Crystal, Space group, Case, Functional, Remark, Result
tetragonal SrGe2, I4_1/amd, -, r2SCAN, -, bulk modulus 48 GPa
tetragonal Y2BiO2, I4/mmm, -, r2SCAN+rVV10, -, magnetic moment 0.00 μB/atom
BaMg4SnBi2, R-3m, temperature: 300, Boltzmann equation in r2SCAN, -, "mean lattice thermal conductivity at 300 K by the Boltzmann equation in r2SCAN 4.74 W/(m K); lattice thermal conductivity in its worst direction at 300 K by the Boltzmann equation in r2SCAN 3.80 W/(m K); ratio of the best direction's lattice thermal conductivity to the worst's at 300 K by the Boltzmann equation in r2SCAN 1.37; mean width of the phonons, as a share of their frequency, at 300 K by the Boltzmann equation in r2SCAN 0.99 %; share of the lattice thermal conductivity that is tunnelling between modes at 300 K by the Boltzmann equation in r2SCAN 2.04 %"
rhombohedral Li3Ti4PdPt3In3Sn, R3m, -, r2SCAN+rVV10, -, volume 16.5 Å³/atom
orthorhombic MnGe2O5, Pnma, -, HSE06, -, volume 13.0 Å³/atom
tetragonal Zr2Co2SnTe(201) surface, P-4m2, NM calculation, r2SCAN+rVV10, may be polar, surface energy 2.10 J/m2
orthorhombic KCuO2, Cmcm, temperature: 300, r2SCAN+U, -, lattice thermal conductivity along c at 300 K by the Boltzmann equation in r2SCAN+U 13.22 W/(m K)
tetragonal Sr7Bi3O2(101) surface, I4/mmm, -, r2SCAN+rVV10, -, surface energy 0.59 J/m2
rhombohedral AgAl4, R-3m, -, r2SCAN, -, bulk modulus 98 GPa
TiV2W, Fm-3m, -, r2SCAN, -, bulk modulus 162 GPa
Ca2SnO4, Pmc21, -, Boltzmann equation in the hybrid HSE06, -, "share of the lattice thermal conductivity that is tunnelling between modes at 300 K by the Boltzmann equation in HSE06 14.00 %; ratio of the best direction's lattice thermal conductivity to the worst's at 300 K by the Boltzmann equation in HSE06 3.07; lattice thermal conductivity in its worst direction at 300 K by the Boltzmann equation in HSE06 2.36 W/(m K); mean width of the phonons, as a share of their frequency, in HSE06 at 300 K 2.8 %; mean lattice thermal conductivity in HSE06 at 300 K 4.26 W/(m K)"
Sc7Zn2B10, Cmmm, -, r2SCAN, -, density 4.10 g/cm³; energy above competing phases 27 meV/atom; cohesive energy 5.67 eV/atom; states at Fermi level 0.40 per eV per atom
cubic SiS2, I2_13, -, r2SCAN, -, shear modulus 12 GPa; Young's modulus 28 GPa
monoclinic ordered PbSn0.5Ge0.5Te2, Cm, temperature: 300, Boltzmann equation in r2SCAN+rVV10, -, "mean lattice thermal conductivity at 300 K by the Boltzmann equation in r2SCAN 0.78 W/(m K); lattice thermal conductivity in its worst direction at 300 K by the Boltzmann equation in r2SCAN 0.60 W/(m K); ratio of the best direction's lattice thermal conductivity to the worst's at 300 K by the Boltzmann equation in r2SCAN 1.54; mean width of the phonons, as a share of their frequency, at 300 K by the Boltzmann equation in r2SCAN 5.08 %; share of the lattice thermal conductivity that is tunnelling between modes at 300 K by the Boltzmann equation in r2SCAN 29.53 %"
orthorhombic PbIn2S4(100) surface, Pnma, different surface termination, r2SCAN, -, surface energy 0.44 J/m2
cubic Sr6Sn2N, Fm-3m, -, r2SCAN, -, largest atomic moment 0.03 μB